First-principles data

* BiPtO₃ (P2₁/m, monoclinic): DFT (r2SCAN) stiffness matrix element C44 63.5 GPa, stiffness matrix element C55 50.4 GPa, stiffness matrix element C66 47.0 GPa, stiffness matrix element C15 6.9 GPa, stiffness matrix element C25 -0.4 GPa, stiffness matrix element C35 29.3 GPa
* CoRh₆Ir (P4/mmm, tetragonal): DFT (r2SCAN) stiffness matrix element C11 506 GPa, stiffness matrix element C12 115 GPa, stiffness matrix element C13 199 GPa, stiffness matrix element C33 439 GPa, stiffness matrix element C44 198 GPa, stiffness matrix element C66 112 GPa
* SrCd₂Ge₂ (I4/mmm, tetragonal): DFT (r2SCAN) stiffness matrix element C11 99.7 GPa, stiffness matrix element C12 19.0 GPa, stiffness matrix element C13 43.9 GPa, stiffness matrix element C33 75.7 GPa, stiffness matrix element C44 10.5 GPa, stiffness matrix element C66 17.1 GPa
* W₅Mo₇ (P2/m, monoclinic): DFT (r2SCAN) stiffness matrix element C46 21.9 GPa